First-principles data

one Ga atom on free-standing monolayer 1H-WS2 with one W vacancy, where it lands, in a periodic sheet of 80 atoms by HSE06+rVV10 on r2SCAN+rVV10 geometries → highest filled level relative to the vacuum (on the atom's side) -5.96 eV, lowest empty level relative to the vacuum (on the atom's side) -4.98 eV
clean TiN(100) surface, surface Ti atom (bonded to H and 5 N; 0.1 Å below the adsorbate-free surface's top heavy atom; one of 2 alike) beside intact adsorbed trisilylamine, adsorbate coverage of 0.86 per nm² by PBEsol ΔSCF on r2SCAN+rVV10 geometries (remark: its lab check passed, but had no case like this; its calibration, in a metal, may not carry over; at best metastable, as a reacted form is lower) → core-level Ti 2p3/2 binding energy (from the Fermi level, calibrated to one measured line) 454.80 eV
monoclinic HfO2 (space group P21/c, No. 14), substitutional As impurity at the Hf site (AsHf), total magnetic moment 0 μB for q = -3 and 1 μB for q = -4 by DD-r2SCAN (remark: one charge is never the lowest (negative U); the same atoms are lower as another defect; a lower electronic state was found; it has rearranged away from the named sites; one vibration describes it poorly; from an extrapolated curve; such values missed their lab check) → Huang Rhys factor (charge -4, from the geometry of charge -3) 130
clean Si0.75Ge0.25(001)-2×1, band of the rock of SiH3 bonded to Si (mixed with the motion of the slab's own bonds; 2 modes per cell) at the reacting site after the step SiH4(g) → SiH3* + H* (at the two atoms of one dimer (bare Si and bare Si)), 2.4 nm² cell by rev-vdW-DF2 (remark: not checked against measurements; the product may have lower forms) → infrared intensity (per cell, field normal to the surface) 1.5 km/mol
amorphous In-Ga-Zn oxide (In:Ga:Zn = 1:1:4), O atom (bonded to 2 Ga and 1 Zn; 3.65 Å from the defect) at interstitial H (charge -1; as H on metal; nearest metals Ga at 1.5 Å, In at 2.3 Å, Zn at 2.5 Å, Zn at 2.5 Å and Zn at 3.1 Å) by r2SCAN (remark: such values missed their lab check; a learned potential made the glass; usually not the lowest form at this charge; includes a lasting rearrangement of the glass) → quadrupole coupling C_Q of ¹⁷O 5.38 MHz, field-gradient asymmetry η 0.31
a Si dangling bond (backed by two Ge and one O) near the interface of HfO2/SiO2 on Si0.75Ge0.25(001) strained to Si, 0.4 Å into the Si0.75Ge0.25 from interface 4, the lower (001) face of Si0.75Ge0.25 against SiO2, total charge 0, reaction: among the atoms of Si-Cl + H2O, a step that breaks Si-Cl and forms Si-O, Hf-Cl and Cl-H by RPBE + transition-state theory with a kT/h prefactor (remark: one path at one site in one model; a more direct path may be much lower; not checked against measurements) → log10 of the zero-point-corrected reverse rate per second (at 125 °C) -2.7, log10 of the zero-point-corrected reverse rate per second (at 400 °C) 3.9
a free-standing (111) film of 5 cation layers cut from polar orthorhombic (Pca21) ZrO2, polar axis c, with 1 NH3 taken up on each face per 46 Å² cell by r2SCAN on r2SCAN+rVV10 geometries (remark: not checked against measurements) → energy of the crystal that it was cut from relative to the bulk monoclinic (P21/c) phase 50.0 meV per cation
β-Si3N4, complex of O at an interstitial site and a substitutional P impurity at the Si site (O_i–P_Si), charge 0, spin 1/2, about Cs symmetry, nucleus: N with 3 Si at 1.73 Å, 2.8 Å from the atom with the most spin, mean of 2 alike by r2SCAN on HSE06 geometries → quadrupole coupling eQVzz/h of ¹⁴N -2.24 MHz, net spin on the atom (in its Voronoi cell) 0.018 electrons
solid Au2(C10H17N2)2 (C10H17N2 has SMILES CC1(C)CC2CC(C)(C)[N-]C2=N1), 4-formula-unit primitive cell of the Pbca molecular solid by rev-vdW-DF2 → density 2.178 g/cm³, shortest lattice constant 10.744 Å, middle lattice constant 11.655 Å, longest lattice constant 17.641 Å
one zinc atom on an unsupported 1H-WS2 monolayer with a pair of sulfur vacancies stacked directly above one another in the two faces by HSE06+rVV10 on r2SCAN+rVV10 geometries (remark: not checked against measurements) → barrier to pass through the sheet from where it lands 3.27 eV
single gas-phase pair of neutral Na and Al atoms, classical trajectories on the repulsive branch of the lowest potential curve found, at the stated c.m. energy by scalar-relativistic LDA (remark: not checked against measurements) → momentum-transfer cross section (at 100 eV) 2.29 Å², momentum-transfer cross section (at 300 eV) 1.30 Å², momentum-transfer cross section (at 1000 eV) 0.526 Å², momentum-transfer cross section (at 3000 eV) 0.210 Å²
a-InGaZnO (In:Ga:Zn = 5:1:6), Zn atom (bonded to 4 O; 3.23 Å from the defect) at interstitial H (charge -1; as H on metal; nearest metals Zn at 1.6 Å, In at 2.0 Å, Zn at 3.0 Å, Ga at 3.1 Å and Zn at 3.2 Å) by r2SCAN (remark: such values missed their lab check; a learned potential made the glass; usually not the lowest form at this charge) → quadrupole coupling C_Q of ⁶⁷Zn -22.5 MHz, field-gradient asymmetry η 0.54
In(NMe2)3 adsorbed on hydroxylated wurtzite ZnO(10-10), with 3.0 terminal OH, 3.0 bridging OH and 3.0 H2O per nm², coverage 0.75 per nm², reacted: InC6H20N3O (with H2O from the surface, on O and Zn) by rev-vdW-DF2//r2SCAN+rVV10 (remark: not checked against measurements; counts from the monomer, though the vapour can be largely dimers; other products may be lower) → reactive adsorption energy from the gas (negative if exothermic) -2.13 eV
reaction Al(CH3CH(CH2)CH3)(Cp)* → Al(CH3CH(CH2)CH3)* + (Cp)* on Al-terminated θ-CuAl2(001) by harmonic transition-state theory on rev-vdW-DF2 (remark: this method missed its lab check on barriers; a bond is so stretched that an adsorbate may be little more than its pieces; the path may not begin at the reactant's pose; no saddle was found on the path) → log10 of the forward rate constant in s⁻¹ (200 °C) 13.0, log10 of the forward rate constant in s⁻¹ (300 °C) 13.1, log10 of the forward rate constant in s⁻¹ (400 °C) 13.1
H-decorated Σ11 (113)[1-10] STGB of FCC Ir, interstitial, 8.16 solute atoms/nm² by r2SCAN → shortest H-Ir distance 1.74 Å, Bader charge of the H solute -0.10 e, expansion normal to the boundary, relative to the clean one 0.17 Å
hydrogen loss from adsorbed CHNH (CHNH* → HCN* + H*) on the Si/Ti-terminated C54-TiSi2(131) slab with bulk axes a < b < c by harmonic transition-state theory on optB88-vdW//rev-vdW-DF2 (remark: the same calculation in rev-vdW-DF2 missed its lab check on barriers) → log10 of the forward rate constant in s⁻¹ (200 °C) 3.5, log10 of the forward rate constant in s⁻¹ (300 °C) 5.2, log10 of the forward rate constant in s⁻¹ (400 °C) 6.4